{"compound": "CdCl2-type CdBr2", "space_group": "R-3m", "system": "sheet, 3 layers", "method": "PBE+D3(BJ)", "cleavage energy E_cl [J m-2]": 0.21}
{"compound": "AlCu2Ag2", "space_group": "R3m, No. 160", "method": "EAM (force field)", "average volume per atom [Å^3/atom]": 15.1}
{"compound": "GaLiS2", "space_group": "R3m, No. 160", "system": "Hg_Li center, sublattice concentration 1/7", "method": "PBE", "length of lattice vector a [Å]": 3.924, "lattice parameter c [Å]": 19.45, "average of the 4 shortest interatomic distances from the doping site [Å]": 2.588, "change in average atomic volume [%]": 3.859}
{"compound": "AlBiLaScO6", "space_group": "R3, No. 146", "method": "LDA", "length of lattice vector a [Å]": 5.486, "lattice parameter c [Å]": 13.50}